Simulation summary

Formula, System, Theory, Remark, ν̃_harm [1/cm], Harmonic band position after H → D exchange [1/cm]
"hydroxylated α-cristobalite SiO2(101) (single silanols, 4.9 OH/nm²)", "band of the Hf-O stretch of OH bonded to Hf (one mode per cell) at the reacting site before the step O-HfCl2(OH)* + H2O → O-HfCl(OH)2* + HCl (earlier: HfCl4 binds at O-H and loses Cl as HCl, then H2O replaces the grafted group's Cl with OH, releasing HCl), cell covering 1.6 square nanometres", r2SCAN+rVV10, "such values missed their lab check in r2SCAN+rVV10; less sure, as it couples to atoms that were held", 582, 556